First-principles data

When a single Zn adatom on two layers of pseudomorphic Zn on Cu(111) is calculated with r²SCAN+rVV10 (remark: the added element's arrangement is assumed), the shortest adatom–Zn bond length at the global-minimum site is 2.78 Å, the adatom z coordinate at its ground-state site, with the clean surface's topmost atom at z = 0 is 2.40 Å, the Bader charge at the lowest-energy site is 0.03 e, the adatom local spin magnetic moment, magnitude, by Hirshfeld analysis at the energetically most favorable site is 0.00 μB and the hcp versus fcc hollow energy difference, hcp minus fcc is 0.005 eV.
When a single Cu adatom on Mo(110) with Zn in a quarter of its top layer is calculated with r²SCAN+rVV10 (remark: the added element's arrangement is assumed), the dTS(ad–Zn), shortest, lowest-barrier hop is 2.34 Å, the adatom z coordinate at the saddle point of the easiest hop, with the clean surface's topmost atom at z = 0 is 1.73 Å, the Bader charge in the transition state (TS) of the easiest hop is -0.19 e and the absolute Hirshfeld spin moment of the adatom at the saddle point of the easiest hop is 0.00 μB.